* Al2NP (P3m1): r²SCAN lattice constant a 3.463 Å, lattice constant c 5.755 Å, density 2.749 g/cm³, mean distance to the nearest neighbour 2.022 Å, shortest distance from N to its first shell of neighbours 1.893 Å, longest distance from N to its first shell of neighbours 2.058 Å
* CdZnSn2O6 (R3), -1.6% biaxial strain in the (0001) plane: PET-OMAD-S (machine-learned potential) volume 12.0 Å³/atom